Simulation summary

compound, symmetry, system, theory, result
zinc-blende tin carbide, -, -, SevenNet-l3i5 (machine-learned potential), Hill-averaged shear modulus GH 66.04 GPa; VRH-averaged elastic modulus E 169.3 GPa; C11 182.5 GPa; C12 103.0 GPa; C44 92.80 GPa; isotropic Poisson ratio (VRH) 0.282
CaPbF4, R-3m, (0001) in-plane biaxial strain of -2%, DFT-PBEsol, volume per atom 14.9 Å³/atom